Simulation summary

compound & symmetry & case & method & result \\
\hline
L21 InPt$_2$Sc & - & temperature: 300 & PET-MAD, anharmonic (SCPH), static frequency at 300 K, on a structure that the potential relaxed and DFT didn't & lowest static optical phonon frequency at Γ (SCPH, ML potential, 300 K) 70 cm^-1 \\
Ho5Si3C & P63/mcm & - & r2SCAN meta-GGA & ΔH$_f$ -0.74 eV per atom \\
Cs$_3$AsTe$_3$ & P2$_1$3 & - & HSE06 hybrid DFT & calculated minimum direct band gap 2.24 eV \\
IrFe$_3$YAs$_{12}$ & R$\bar{3}$ & - & r2SCAN meta-GGA & compression modulus 133 GPa \\